Calculated properties

a 4-atom Al cluster on monolayer WSe2, lowest form found, unreacted with the surface / r²SCAN+rVV10 (remark: this method missed its lab check) / E/atom above the bulk metal 1.72 eV / average energy per atom needed to remove all atoms of the cluster from the surface to vacuum as free atoms 2.02 eV / fragmentation energy, N → 2 + 2 atoms, both fragments adsorbed 2.42 eV
Sc-doped wurtzite AlN with Sc on 33.3% of cation sites, (0001) film at +3% biaxial strain, one quasi-random Al32Sc16N48 cell, lowest unconstrained path found for polarization reversal in 48 formula units / r²SCAN+rVV10 (remark: not checked against measurements) / switching barrier Eb 39.9 meV per formula unit